Computed values

- Pd2Ni (I4/mmm): r²SCAN+rVV10 near-Fermi-level density of states (DOS, window half-width ≈ 0.4 eV) 0.969 states/eV per atom, degree of spin polarisation around EF -65.76 %, largest single-site spin moment (m_max) 1.080 Bohr magnetons
- YPd2Sb (P63/mmc), V_Sb^0, 32-atom host supercell: PBEsol near-Fermi-level density of states (DOS, window half-width ≈ 0.4 eV) 0.556 states/eV per atom
- Zr2Nb2CN (P4mm), Hf substituting for Zr (next to 1 N), 5.56% Hf: r2SCAN near-Fermi-level density of states (DOS, window half-width ≈ 0.4 eV) 0.625 states/eV per atom
- TiCr2Pt9 (P4/mmm): r2SCAN near-Fermi-level density of states (DOS, window half-width ≈ 0.4 eV) 0.848 states/eV per atom, degree of spin polarisation around EF 44.37 %, largest single-site spin moment (m_max) 3.274 Bohr magnetons
- CaLa2CBi (P4/mmm), B_C, doped with 16.7% boron: r2SCAN near-Fermi-level density of states (DOS, window half-width ≈ 0.4 eV) 0.512 states/eV per atom
- Sr2Pd3AlSi4 (P-4m2), neutral Al interstitial, 30-atom cell: HSE06 near-Fermi-level density of states (DOS, window half-width ≈ 0.4 eV) 0.273 states/eV per atom
- MoIrRh3Ni3 (P-4m2): MS-PBEl near-Fermi-level density of states (DOS, window half-width ≈ 0.4 eV) 1.360 states/eV per atom
- CaCu2O3 (Pmmn), Pb_Cu, on 1 of 16 sublattice sites: PBEsol near-Fermi-level density of states (DOS, window half-width ≈ 0.4 eV) 0.294 states/eV per atom
- Ti2MoCo (P4/mmm): LAK near-Fermi-level density of states (DOS, window half-width ≈ 0.4 eV) 0.790 states/eV per atom, degree of spin polarisation around EF -2.13 %, largest single-site spin moment (m_max) 1.423 Bohr magnetons
- Cs2BiF6 (P-3m1): r²SCAN+D3(BJ)-ATM+SOC (remark: doubtful: the average over energy may be far from the value at the Fermi level itself, and can even change the other way) near-Fermi-level density of states (DOS, window half-width ≈ 0.4 eV) 0.305 states/eV per atom
- AsP2S6 (P-31m): LDA near-Fermi-level density of states (DOS, window half-width ≈ 0.4 eV) 0.341 states/eV per atom
- Zr2NbSi2 (P4/mbm), neutral Zr vacancy, 30-atom cell: HSE06 near-Fermi-level density of states (DOS, window half-width ≈ 0.4 eV) 0.416 states/eV per atom